Simulation summary

Crystal & Case & Functional & Remark & Result \\
\hline
a Ga vacancy with added 3 H near the interface of Al2O3 on GaN(0001) & 0.8 Å into the GaN from interface 1, the Ga face, (0001), of GaN against Al2O3 & r2SCAN & one site in one model; one charge is only metastable; the defect moves or rebonds away from this site; includes a wider rearrangement of the stack; an unsure charge correction; its depth differs with its charge; the same calculation in HSE06 missed its lab check & transition level above valence band of GaN (+6/+5) -0.27 eV; transition level above valence band of GaN (+5/0) -0.01 eV \\
V_N–2H complex near the interface of Si$_3$N$_4$ on the polar GaN faces & 6.0 Å from the Si$_3$N$_4$/N-face GaN(000-1) interface (interface 2), on the GaN side & HSE06 & one site in one model; a metastable level; this method missed its lab check & transition level above valence band of GaN (0/-1) 2.99 eV \\
Ga vacancy with added 2 H near the interface of SiO2 on the polar faces of GaN & 3.3 Å from the SiO$_2$/Ga-face GaN(0001) interface (interface 1), on the GaN side & r2SCAN & one site in one model; one charge is only metastable; a broken-symmetry spin state; the same calculation in HSE06 missed its lab check & transition level above valence band of GaN (+1/0) -0.08 eV \\
Ga vacancy near the pseudomorphic Al$_{0.25}$Ga$_{0.75}$N/GaN(0001) interface & GaN (000-1) N-face against Al$_{0.25}$Ga$_{0.75}$N, interface 2, 1.6 Å into GaN, site bonded to 4 N & r2SCAN & one site in one model; a metastable level in HSE06; a broken-symmetry spin state; the same calculation in HSE06 missed its lab check & transition level above valence band of GaN (+1/0) 0.04 eV \\